Computed values

Task: estimate the r2SCAN result for Na₄LuC₃O₉F [Cc].
Answer: mean Bader basin volume (Na) 8.4 Å³, mean Bader basin volume (Lu) 11.7 Å³, mean Bader basin volume (C) 3.2 Å³, mean Bader basin volume (O) 15.7 Å³ and mean Bader basin volume (F) 16.9 Å³